Simulation summary

Task: estimate the MACE-MPA-0 (machine-learned potential) result for Cr4Pd (Fmmm).
Answer: highest zone-centre vibration of the computed cell 286.4 cm⁻¹

Q: What does DFT-PBEsol give for stannite SnCdCu$_{2}$S$_{4}$ (I$\bar{4}$2m)?
A: The highest zone-centre vibration of the computed cell is 338.8 cm⁻¹.

Task: estimate the HSE06+D3 result for HfS$_{2}$Cl$_{2}$ (P$\bar{1}$).
Answer: highest zone-centre vibration of the computed cell 572.0 cm⁻¹

Task: estimate the hybrid DFT (HSE06) result for AgBiO2 (C2/m).
Answer: highest zone-centre vibration of the computed cell 605.2 cm⁻¹

Task: estimate the SG4 result for KSeBiS (Cm).
Answer: highest zone-centre vibration of the computed cell 347.7 cm⁻¹

Task: estimate the DFT (r2SCAN) result for Sn$_{7}$ZrO$_{16}$ (P1).
Answer: highest zone-centre vibration of the computed cell 745.0 cm⁻¹ and energy of mixing from ZrO2 and SnO2 in the Pbca structure 6.185 meV/atom

Task: estimate the hybrid DFT (HSE06) result for Ga$_{2}$In$_{2}$PAs$_{3}$ (Fmm2).
Answer: highest zone-centre vibration of the computed cell 330.5 cm⁻¹

Task: estimate the PET-OMat-S (machine-learned potential) result for HgMn$_{3}$Te$_{4}$ (P1) (+3% uniaxial strain along [010]).
Answer: highest zone-centre vibration of the computed cell 177.4 cm⁻¹

Q: What does r2SCAN+D3(BJ) give for LuYLaF$_{3}$Br$_{6}$ (Cm)?
A: The highest zone-centre vibration of the computed cell is 499.9 cm⁻¹ and the energy of mixing from YLu2F3Br6 and La2YF3Br6 in the C2/m structure is 1.429 meV/atom.

Q: What does DFT (r2SCAN) give for BiCa$_{4}$K$_{4}$As$_{3}$ (I4mm)?
A: The highest zone-centre vibration of the computed cell is 250.7 cm⁻¹ and the energy of mixing from KCaAs and KCaBi in the P4/nmm structure is 8.549 meV/atom.

Q: What does DFT (r2SCAN) give for LiTaO3 (Pm-3m)?
A: The highest zone-centre vibration of the computed cell is 1007 cm⁻¹.

Task: estimate the DFT-PBEsol result for ordered Sn$_{0.25}$Ge$_{0.75}$O (R3).
Answer: highest zone-centre vibration of the computed cell 482.2 cm⁻¹ and energy of mixing from SnO and GeO in the P213 structure -6.282 meV/atom

Task: estimate the DFT (r2SCAN) result for Al$_{4}$ZnCdO$_{8}$ (R3m).
Answer: highest zone-centre vibration of the computed cell 847.4 cm⁻¹

Task: estimate the PET-OMat-S (machine-learned potential) result for Nb6Mo2WPt3 (Immm) (remark: doubtful: the cells may differ in a second way, such as a distortion that only some of them made, so their differences needn't come from the stated change).
Answer: highest zone-centre vibration of the computed cell 207.8 cm⁻¹

Q: What does GAM give for SnPbSTe (P2/m)?
A: The highest zone-centre vibration of the computed cell is 161.1 cm⁻¹.

Q: What does MACE-MPA-0 (machine-learned potential) give for Fe$_{2}$MgO$_{3}$ (Immm)?
A: The highest zone-centre vibration of the computed cell is 427.7 cm⁻¹.